First-principles data

The (100) surface plane of monoclinic ordered Sn₀.₂₅Ge₀.₇₅ (P2/m, no. 10) (13.6 Å film, hydrogen-capped) was studied in r2SCAN (remark: doubtful: a label or description may not fit the structure that was computed), where its electron affinity equals 4.29 eV.
The (010) surface plane of orthorhombic MnCo₃Ga₂ (Cmmm, no. 65) (17.8 Å film) was studied in HSE06 (remark: doubtful: it includes the strain energy of another functional's geometry), where its surface energy equals 0.90 J/m2.